Calculated properties

Within HSE06, MgCd₂Se₃ (Cc, monoclinic) is found to have a ρ_calc of 4.792 g/cm^3, an average nearest-neighbor distance of 2.605 Å, a lattice parameter along the a axis of 7.443 Å, a cell parameter along the b axis of 12.89 Å, a lattice parameter c of 7.450 Å and a lattice angle β of the conventional cell of 109.5 degrees.

Within r2SCAN, TaZr2TiN2 (Amm2) is found to have a ρ_calc of 8.416 g/cm^3, an average nearest-neighbor distance of 2.152 Å, a lattice parameter along the a axis of 3.172 Å, a cell parameter along the b axis of 7.713 Å, a lattice parameter c of 7.086 Å and a Ta-site bond length averaged over the 3 nearest neighbours of 2.167 Å.

Au₂HgSnTeSe₃ (Cm, monoclinic) was studied in r2SCAN, where its ρ_calc equals 7.722 g/cm^3, its average nearest-neighbor distance equals 2.550 Å, its lattice parameter along the a axis equals 8.996 Å, its cell parameter along the b axis equals 8.461 Å, its lattice parameter c equals 7.552 Å and its lattice angle β of the conventional cell equals 126.2 degrees.

ScTiAl₄ (F-43m, cubic) was studied in r2SCAN, where its ρ_calc equals 3.291 g/cm^3, its average nearest-neighbor distance equals 2.763 Å, its lattice parameter along the a axis equals 7.400 Å and its Ti-site bond length averaged over the 16 nearest neighbours equals 3.102 Å.